DFT results

YAuPb (F-43m), (110) surface / r2SCAN+rVV10 / work function Φ: 3.95 eV
CsPt$_{2}$Zn$_{2}$(103) slab (I4/mmm) / r2SCAN+rVV10 / work function Φ: 3.06 eV